Compound  System  Functional  Remark  Result
substitutional Mo at the Co site 0.2 Å below the Al/Co-terminated CoAl(110) surface  -  rev-vdW-DF2  -  height of Mo relative to the top atomic plane of the clean surface 0.08 angstrom; deviation of the molybdenum atom from the regular lattice position 0.28 angstrom; closest molybdenum–aluminum contact distance 2.57 angstrom; closest molybdenum–cobalt contact distance 2.75 angstrom; Bader charge of the molybdenum atom -1.20 e; maximum host-atom displacement 0.15 angstrom
substitutional Mo at the Ni site 4.2 Å below the Al/Ni-terminated NiAl(110) surface  -  rev-vdW-DF2  -  height of Mo relative to the top atomic plane of the clean surface -4.11 angstrom; deviation of the molybdenum atom from the regular lattice position 0.05 angstrom; closest molybdenum–aluminum contact distance 2.55 angstrom; closest molybdenum–nickel contact distance 2.89 angstrom; Bader charge of the molybdenum atom -2.20 e; maximum host-atom displacement 0.12 angstrom
Mo in place of one Si atom 0.3 Å below the Si-terminated C49-TiSi2(021) surface  axes a < c < b  rev-vdW-DF2  the real surface would probably be partly covered by its own adatoms  height of Mo relative to the top atomic plane of the clean surface -0.37 angstrom; deviation of the molybdenum atom from the regular lattice position 0.66 angstrom; closest molybdenum–titanium contact distance 2.54 angstrom; closest molybdenum–silicon contact distance 2.60 angstrom; Bader charge of the molybdenum atom -0.07 e; maximum host-atom displacement 0.27 angstrom
substitutional Mo on one Si site 4.5 Å below the Si-terminated CoSi$_2$(111) surface  -  rev-vdW-DF2  -  height of Mo relative to the top atomic plane of the clean surface -4.49 angstrom; deviation of the molybdenum atom from the regular lattice position 0.05 angstrom; closest molybdenum–cobalt contact distance 2.33 angstrom; closest molybdenum–silicon contact distance 2.69 angstrom; Bader charge of the molybdenum atom 0.67 e; maximum host-atom displacement 0.13 angstrom
Ni-terminated δ-Ni$_2$Si(100) with Mo substituted for one first-layer Ni atom  indices refer to a cell with b < a < c  rev-vdW-DF2  -  height of Mo relative to the top atomic plane of the clean surface 0.28 angstrom; deviation of the molybdenum atom from the regular lattice position 0.28 angstrom; closest molybdenum–silicon contact distance 2.44 angstrom; closest molybdenum–nickel contact distance 2.63 angstrom; Bader charge of the molybdenum atom 0.29 e; maximum host-atom displacement 0.11 angstrom
Mo_Nb in NbSi$_2$(10$\bar{1}$2) (Si-terminated, site depth 0.7 Å)  -  rev-vdW-DF2  -  height of Mo relative to the top atomic plane of the clean surface -0.88 angstrom; deviation of the molybdenum atom from the regular lattice position 0.13 angstrom; closest molybdenum–silicon contact distance 2.49 angstrom; Bader charge of the molybdenum atom 0.17 e; maximum host-atom displacement 0.12 angstrom
one molybdenum atom replacing titanium at a lattice site 4.2 Å below the terminating aluminum layer of the gamma-phase TiAl (110) surface  reference cell for Miller indices: 4 atoms  rev-vdW-DF2  -  height of Mo relative to the top atomic plane of the clean surface -4.17 angstrom; deviation of the molybdenum atom from the regular lattice position 0.01 angstrom; closest molybdenum–titanium contact distance 2.73 angstrom; closest molybdenum–aluminum contact distance 2.82 angstrom; Bader charge of the molybdenum atom -1.16 e; maximum host-atom displacement 0.07 angstrom
substitutional Mo on one Sc site 4.8 Å below the Sc-terminated ScSi(010) surface  axes c < a < b  rev-vdW-DF2  run without spin, though it may be magnetic  height of Mo relative to the top atomic plane of the clean surface -4.93 angstrom; deviation of the molybdenum atom from the regular lattice position 0.11 angstrom; closest molybdenum–silicon contact distance 2.62 angstrom; Bader charge of the molybdenum atom 0.17 e; maximum host-atom displacement 0.24 angstrom
Mo in place of one Ru atom 0.8 Å below the stepped Ru(10-15) surface  -  rev-vdW-DF2  -  height of Mo relative to the top atomic plane of the clean surface -0.73 angstrom; deviation of the molybdenum atom from the regular lattice position 0.02 angstrom; closest molybdenum–ruthenium contact distance 2.58 angstrom; Bader charge of the molybdenum atom 0.68 e; maximum host-atom displacement 0.03 angstrom
Mo_Ru in RuAl(100) (Al-terminated, site depth 1.3 Å)  -  rev-vdW-DF2  -  height of Mo relative to the top atomic plane of the clean surface -1.57 angstrom; deviation of the molybdenum atom from the regular lattice position 0.32 angstrom; closest molybdenum–ruthenium contact distance 2.46 angstrom; closest molybdenum–aluminum contact distance 2.63 angstrom; Bader charge of the molybdenum atom -0.70 e; maximum host-atom displacement 0.27 angstrom
Mo_Ti in Al$_3$Ti(110) (Al-terminated, site depth 1.3 Å)  -  rev-vdW-DF2  -  height of Mo relative to the top atomic plane of the clean surface -1.35 angstrom; deviation of the molybdenum atom from the regular lattice position 0.10 angstrom; closest molybdenum–aluminum contact distance 2.63 angstrom; Bader charge of the molybdenum atom -1.37 e; maximum host-atom displacement 0.08 angstrom
Co(0001) (FM state) with Mo on one Co site 1.9 Å deep  -  rev-vdW-DF2  -  height of Mo relative to the top atomic plane of the clean surface -1.92 angstrom; deviation of the molybdenum atom from the regular lattice position 0.02 angstrom; closest molybdenum–cobalt contact distance 2.47 angstrom; Bader charge of the molybdenum atom 0.64 e; change in the slab's magnetic moment -5.6 μB; maximum host-atom displacement 0.08 angstrom